We ran r2SCAN on MgAc2Lu (Fm-3m) and found that its density is 7.59 g/cm³, its cohesive energy is 3.25 eV/atom and its states at Fermi level is 0.905 per eV per atom.
We ran r2SCAN+rVV10 on BaSbS3 (P21/c) and found that its density is 4.28 g/cm³, its energy above competing phases is 32 meV/atom and its cohesive energy is 4.05 eV/atom.
We ran r2SCAN+rVV10 on YCCl (C2/m) and found that its density is 3.84 g/cm³, its energy above competing phases is 17 meV/atom, its cohesive energy is 6.00 eV/atom and its states at Fermi level is 0.24 per eV per atom.
When Al4NiY (Cmcm) is calculated with r2SCAN, the density is 4.15 g/cm³, the energy above competing phases is -3 meV/atom, the cohesive energy is 4.44 eV/atom and the states at Fermi level is 0.32 per eV per atom.
When PdGa (P213) is calculated with r2SCAN, the density is 9.91 g/cm³, the energy above competing phases is -77 meV/atom, the cohesive energy is 4.12 eV/atom and the states at Fermi level is 0.26 per eV per atom.
When Ga3Pt3Ge4 (Im-3m) is calculated with r2SCAN, the density is 10.52 g/cm³, the cohesive energy is 4.46 eV/atom and the states at Fermi level is 0.246 per eV per atom.
When PbThI6 (P-31c) is calculated with r2SCAN+rVV10, the density is 5.48 g/cm³, the energy above competing phases is 5 meV/atom and the cohesive energy is 3.42 eV/atom.
When PbHg4Pd3Cs2 (R-3m) is calculated with r2SCAN, the density is 8.98 g/cm³, the energy above competing phases is 24 meV/atom, the cohesive energy is 2.11 eV/atom and the states at Fermi level is 0.56 per eV per atom.
When Tl2BiCu3Se4 (P-1) is calculated with r2SCAN+rVV10, the density is 7.84 g/cm³, the energy above competing phases is 41 meV/atom and the cohesive energy is 3.36 eV/atom.
When Rh3TmB2 (P6/mmm) is calculated with r2SCAN, the density is 10.70 g/cm³, the energy above competing phases is 2 meV/atom and the states at Fermi level is 0.36 per eV per atom.
We ran r2SCAN+rVV10 on BaCuN (I4/mmm) and found that its density is 5.90 g/cm³, its cohesive energy is 4.23 eV/atom and its states at Fermi level is 0.20 per eV per atom.
When IrOsLaP2 (P4/nmm) is calculated with r2SCAN, the density is 11.39 g/cm³, the energy above competing phases is 5 meV/atom, the cohesive energy is 6.20 eV/atom and the states at Fermi level is 0.30 per eV per atom.
When Sr4N2ICl (R-3m) is calculated with r2SCAN+rVV10, the density is 4.56 g/cm³, the energy above competing phases is 4 meV/atom and the cohesive energy is 4.06 eV/atom.
When CsSiHSe (P21/m) is calculated with r2SCAN+rVV10, the density is 3.67 g/cm³, the energy above competing phases is 42 meV/atom and the cohesive energy is 3.36 eV/atom.
We ran r2SCAN+rVV10 on Zr2N2Se (P63/mmc) and found that its density is 6.32 g/cm³, its energy above competing phases is -162 meV/atom and its cohesive energy is 6.80 eV/atom.
We ran r2SCAN on GdK5O4 (Pmmn) and found that its density is 3.10 g/cm³, its energy above competing phases is 19 meV/atom and its cohesive energy is 3.81 eV/atom.